Computed values

| formula | theory | electron effective mass m* [m_0] |
|---|---|---|
| tetragonal Cu2HgI4 | GLLB-SC | 0.27 |